Formula & Space group & Theory & Result \\
\hline
cubic SbN & P213, No. 198 & r2SCAN+rVV10 & density 6.49 g/cm³; cohesive energy 3.48 eV/atom \\
trigonal NaCuMgTe2 & P3m1, No. 156 & r2SCAN+rVV10 & density 4.54 g/cm³; energy above competing phases 28 meV/atom; cohesive energy 3.16 eV/atom \\